We ran HISS on tetragonal La$_{2}$BaO$_{2}$ (I4/mmm) and found that its volume is 35 Å³ per atom. When monoclinic Ga$_{3}$InP$_{2}$As$_{2}$ (Pm) (on the lattice of InGa3P2Sb2) is calculated with DFT (r2SCAN), the lowest zone-centre optic mode frequency (negative when imaginary) is 57.12 cm^-1. When Y3Zn (P4/mmm) is calculated with DFT (r2SCAN), the a is 3.578 Å, the unit-cell edge length c is 8.827 Å, the density is 4.881 g/cm^3, the ⟨d$_{NN}$⟩ is 3.202 Å and the mean Zn–neighbor distance (8 nearest neighbors) is 3.076 Å. We ran rev-vdW-DF2 on tetragonal Al$_{2}$RuNb (P4/mmm) and found that its volume is 15 Å³ per atom. When the barium strontium scandium selenide BaSrSc2Se6 (Cm, #8) is calculated with MACE-MPA-0+D3(BJ) (machine-learned potential), the volume is 28 Å³ per atom. When TiWVC3 (P3m1) is calculated with hybrid DFT (HSE06), the lowest zone-centre optic mode frequency (negative when imaginary) is 110.4 cm^-1. When α-Bi2SeO5 (Aem2) (+1.5% biaxial strain in the (001) plane) is calculated with rVV10, the theoretical direct band gap is 2.828 eV. When monoclinic ordered Zn$_{0.5}$Hg$_{0.5}$Se (Cm) (+2% uniaxial strain along [001]) is calculated with Stillinger-Weber (force field), the lowest zone-centre optic mode frequency (negative when imaginary) is 51.34 cm^-1. When AgAl3 (P21/m) is calculated with HISS, the theoretical electronic band gap is 0.0 eV. When MoPt2-type Pt$_{2}$W (-1.5% uniaxial strain along [100]) is calculated with hybrid DFT (HSE06), the electronic density of states near the Fermi level (within about 0.2 eV) is 0.431 states/eV per atom and the Fermi velocity averaged over the Fermi surface is 6.965 10⁵ m/s. When In4AsPSb2 (Cm) (+1.2% shear strain between [010] and [100]) is calculated with DFT-PBEsol, the strain energy is 0.250 meV/atom and the τ is 0.219 GPa. When PbGe4SiN8 (R3m) is calculated with evGW@r2SCAN, the theoretical electronic band gap is 2.1 eV. When monoclinic NbWTa$_{2}$C$_{2}$ (Pm) is calculated with DFT-PBEsol, the volume is 13 Å³ per atom. We ran MS-PBEl on tetragonal HfGe$_{5}$N$_{8}$ (I-4) (remark: doubtful: the cell and its end members may not have kept one structure) and found that its enthalpy of mixing ΔH$_{mix}$ from the I-43d end members Hf$_{3}$N$_{4}$ and Ge$_{3}$N$_{4}$ is 70.00 meV/atom. When tetragonal AlZnTi$_{2}$ (I4/mmm) is calculated with DFT (r2SCAN), the electron-phonon resistivity at 300 K is 24 micro-ohm cm. When tetragonal Ru$_{2}$ZrHfSb$_{2}$ (P-4m2) is calculated with SCAN+rVV10, the volume is 20 Å³ per atom. We ran DFT-PBEsol on Ba4SnSiS8 (Pm) and found that its ΔE$_{f}$ is -1.6 eV/atom. We ran DFT (r2SCAN) on monoclinic In$_{2}$Ag$_{2}$Se$_{3}$S (Pm) (+2% uniaxial strain along [010]) and found that its a is 5.863 Å, its b-axis lattice constant is 4.391 Å, its unit-cell edge length c is 8.572 Å, its density is 5.375 g/cm^3, its ⟨d$_{NN}$⟩ is 2.511 Å and its d$_{min}$(S–first shell) is 2.399 Å. When CsRbLi2S2 (P4mm) is calculated with OFR2, the volume is 24 Å³ per atom. We ran WC on tetragonal Nb$_{4}$Ta$_{3}$ (I4/mmm) (-2.4% biaxial strain in the (001) plane) and found that its electronic density of states near the Fermi level (within about 0.2 eV) is 1.458 states/eV per atom, its strain energy is 16.01 meV/atom and its average in-plane stress (tensile positive) is -6.895 GPa. We ran hybrid DFT (HSE06) on tetragonal ScNaFr$_{2}$Br$_{2}$Cl$_{4}$ (I4/mmm) and found that its theoretical direct band gap is 5.036 eV. We ran SevenNet-0 (machine-learned potential) on ScInAl2N4 (P-4m2) (at 5 GPa) and found that its lowest zone-centre optic mode frequency (negative when imaginary) is 118.5 cm^-1. We ran GFN1-xTB (tight binding) on rhombohedral WSSe (R3m) (+1.5% biaxial strain in the (0001) plane) (remark: doubtful: it relaxed to a cell whose proportions differ from the given one's by over 8%) and found that its strain energy is 5.370 meV/atom and its average in-plane stress (tensile positive) is 3.196 GPa. When trigonal Sn$_{3}$TiC$_{4}$ (P3m1) is calculated with HISS, the theoretical direct band gap is 3.031 eV. When B3P2Bi (P3m1) is calculated with DFT-PBEsol, the volume is 14 Å³ per atom. We ran r2SCAN+D4 on CdAgCl3 (P-31m) (on the lattice of MgAgCl3) and found that its average electronic part of the relative permittivity is 3.694, its static refractive index n(0) averaged over directions is 1.922 and its birefringence Δn (n$_{e}$ − n$_{o}$) is -0.092. When tetragonal SrSiAs$_{2}$ (I-42d) is calculated with AFQMC, the atomisation energy per atom is 3.776 eV/atom. When CsIBr2 (P63/mmc) is calculated with DFT (r2SCAN), the density is 2.819 g/cm^3, the ⟨d$_{NN}$⟩ is 2.965 Å, the a is 6.012 Å, the unit-cell edge length c is 15.79 Å and the mean distance between the cesium site and the 6 closest atoms is 3.679 Å. When CsIBr2 (Pnma) is measured, the density is 4.25 g/cm³. When HfTi2V6Mn3 (Immm) is calculated with DFT-PBEsol, the volume is 13 Å³ per atom. We ran DFT-PBEsol on tetragonal Al$_{4}$Fe$_{5}$Si (P4/mmm) (+1.5% biaxial strain in the (110) plane) and found that its magnetization M is 0.3 μB per atom. We ran CAM-B3LYP on rhombohedral SnCaO$_{3}$ (R-3) (-1% uniaxial strain along [11-20]) and found that its theoretical direct band gap is 8.260 eV, its strain energy is 0.766 meV/atom and its σ (uniaxial, tension positive) is -1.830 GPa. We ran DFT (r2SCAN) on RbNaTeCl6 (P312) and found that its ΔE$_{f}$ is -1.4 eV/atom.